DFT results

an O vacancy with added NH near the interface of amorphous HfO2 on amorphous In2O3, 2.4 Å into the amorphous In2O3 from interface 1; r2SCAN (remark: one site in one model; the glass itself may hold the carrier; the passivant doesn't stay bonded at the defect; the defect moves or rebonds away from this site; includes a wider rearrangement of the stack; the same calculation in HSE06 missed its lab check); Et − Ev (+6/+5), a-In2O3: 0.18 eV; Et − Ev (+5/+3), a-In2O3: 0.70 eV